compound & system & method & remark & result \\
\hline
hydroxylated m-HfO$_{2}$(001) at a bridging OH coverage of 7.6 nm⁻² & C atom (in C7H12HfNO; bonded to H, 2 C and Hf; one of 5 alike) of the adsorbed product of the step O-Hf(C5H5)(NMe2)2* + H2O → O-Hf(C5H5)(NMe2)(OH)* + HNMe2 (earlier: HfCp(NMe2)3 binds at O-H and loses NMe2 as HNMe2), adsorbate coverage of 0.95 per nm² & HSE06 ΔSCF on r2SCAN+rVV10 geometries & not checked against measurements; the product may have lower forms & C 1s core-level shift with respect to C bound to H, 2 C and Hf in gas-phase CpHf(NMe2)3 0.04 eV \\
OH-terminated α-cristobalite SiO$_{2}$(101) with 4.9 single Si-OH groups per nm² & band of the bend of OH bonded to Si (mixed with the Si-O stretch of O bonded to Mg and Si; one mode per cell) at the reacting site after the step O-SiMe3* + MgCp2 → O-Mg(C5H5)* + Si(C5H5)Me3 (earlier: SiMe3(NMe2) binds at O-H and loses NMe2 as HNMe2), A$_{cell}$ = 1.6 nm² & GGA-PBEsol & such values missed their lab check in r2SCAN+rVV10; the product may have lower forms & harmonic wavenumber 1061 cm^-1 \\